DFT results

At the r²SCAN level, Ag on Ga's site in InGaZnO4 (P2/m) (with its cations ordered, net spin 0 μB at charge 0 and 1 μB at charge -1) (remark: such energies were too low in their lab check) shows a vertical emission energy for radiative capture of an electron by the defect in charge state 0 of 0.09 eV, a vertical photoionization energy for electron emission from charge state -1 of 1.56 eV, a photon energy of vertical emission on hole capture at charge -1, if radiative of 0.23 eV and a vertical photoionization energy for hole emission from charge state 0 of 1.70 eV.
According to r2SCAN+rVV10, one Li atom on free-standing graphene with a six-atom hole (one ring) whose 6 rim atoms each carry one H (remark: this method missed its lab check; a site away from the opening is lower) has a binding energy at the most stable site, relative to the free atom (positive = bound) of 1.22 eV, a formation energy at the most stable site, referenced to bulk Li of 0.40 eV and an energy of the most strongly bound site measured from the adatom state on the pristine sheet of 0.16 eV.
At the CCSD(T)//ωB97X-D3(BJ) level, the gas-phase ion-pair formation e⁻ + TiMeCl → TiMe⁺ + Cl⁻ + e⁻ (remark: not checked against measurements) shows a 0 K thermochemical threshold energy of 7.93 eV.
According to HISS, an oxygen vacancy defect (Vac_O) in B4 ZnO (spin state with total moment 1 μB for defect charge +1 and 0 μB for defect charge 0) (remark: one charge is never the lowest (negative U)) has an offset ΔQ of the potential energy curve minima for charge states +1 and 0 of 5.63 amu^½ Å and a ΔR_max between charge states +1 and 0 of 0.38 Å.